DFT-PBE gives CdPdO2 (P4/mmm) a bulk modulus B of 125 GPa.

DFT-PBEsol gives a sheet of BiSbI6 (-0.8% biaxial strain in its plane) a strain-induced change in total energy of 0.452 meV atom⁻¹ and a mean in-plane 2D stress (positive = tensile) of -0.130 N/m.

DFT-PBEsol gives BiAl3O6 (R3) a hole conductivity effective mass (directional harmonic mean) of 1.780 m₀.

DFT-PBE gives Hf3ZrO8 (P-42m) (+2% uniaxial strain along [001], other dimensions held) a strain-induced change in total energy of 3.248 meV atom⁻¹ and a uniaxial stress (tension positive) of 4.634 GPa.

DFT (r2SCAN) predicts that PdAu4Cu3Sn4 (C2/m) (-3.6% uniaxial strain along [001], other dimensions held) has an electronic density of states near the Fermi level (within about 0.4 eV) of 0.307 states/eV per atom and a uniaxial stress (tension positive) of -6.554 GPa.

DFT (LDA) gives BiVS4 (P-6m2) an electronic density of states near the Fermi level (within about 0.2 eV) of 0.836 states/eV per atom and a highest spin magnetic moment among all atomic sites of 0.000 μB.

CHGNet 0.3.0 (machine-learned potential) gives MnFeTe2 (P-3m1) (-0.5% uniaxial strain along [0001]) a V/N of 19.7 A^3/atom.

MACE-MPA-0+D3(BJ) (machine-learned potential) predicts that Hf2ZrSSe5 (P3m1) (-1.6% biaxial strain in the (0001) plane) has a strain-induced change in total energy of 5.224 meV atom⁻¹ and an average in-plane normal stress (+ tensile, − compressive) of -2.271 GPa.

rVV10 gives Hf3Si4C3Ge4 (R3m) an electronic density of states near the Fermi level (within about 0.4 eV) of 0.433 states/eV per atom.

PBE+D3(BJ) predicts that NaS (P63/mmc) (started as NiAs type) (remark: doubtful: it includes the strain energy of another functional's geometry) has an energy relative to the P63/mmc phase of 392.7 meV atom⁻¹.

When FeTaO4 (P42/mnm) is measured, the ordered moment is 2.96 μB (for Fe, 77 K). DFT (r2SCAN) predicts that FeTaO4 (F222) has a hole conductivity effective mass (directional harmonic mean) of 1.804 m₀ and a highest spin magnetic moment among all atomic sites of 3.840 μB.

DFT-PBEsol predicts that Hf2Zr5N7 (C2/m) (+2.4% biaxial strain in the (010) plane, other dimensions held) has an electronic density of states near the Fermi level (within about 0.4 eV) of 0.327 states/eV per atom, a strain-induced change in total energy of 24.86 meV atom⁻¹ and an average in-plane normal stress (+ tensile, − compressive) of 13.73 GPa.